Simulation summary

Compound  Space group  Case  Theory  Result
beta-aluminium titanate  Cmcm, no. 63  -  r²SCAN  thermal pressure at 300 K (a) 2.1 MPa/K; thermal pressure at 300 K (b) 3.6 MPa/K; thermal pressure at 300 K (c) 5.2 MPa/K
TaAs2 (tantalum diarsenide)  C2/m, no. 12  electrons in the conduction band  HSE06 with spin–orbit coupling  highest power factor over relaxation time (300 K) 9.1 ×10¹⁰ W/(m K² s); highest power factor over relaxation time (600 K) 28 ×10¹⁰ W/(m K² s); highest power factor over relaxation time (900 K) 45 ×10¹⁰ W/(m K² s)